transition-state theory on rev-vdW-DF2//r2SCAN+rVV10 predicts that the reaction O-H* + Ru(C6H6)(chd) → O-Ru(C6H6)(chd·H)* (Ru(C6H6)(chd) = (benzene)(1,3-cyclohexadiene)ruthenium) at a full inhibitor layer of acetic acid (bound by AcOH + OH* → C2H3O2* + H2O; 3.4 per nm²), less one molecule per cell, on a-SiO2 with a surface OH coverage of 4.1 per nm² (1.45 nm² cell, gas at 10 Pa) (remark: not checked against measurements; a spectator ligand has slipped on or left its metal; an unconfirmed saddle; one patch of a glass that a learned potential made; the product can fall back, so it assumes a further step that takes 1 s; the slab has a lower form; with estimated vibrations) has a log10 of the net rate per site in s⁻¹, ignoring competing reactions (150 °C) of -21.6, a log10 of the net rate per site in s⁻¹, ignoring competing reactions (250 °C) of -20.4 and a log10 of the net rate per site in s⁻¹, ignoring competing reactions (350 °C) of -19.6.